First-principles data

formula	space group	theory	formation enthalpy [eV per atom]
ZrInSeS	R3m, rhombohedral	SevenNet-0 (machine-learned potential)	-1.1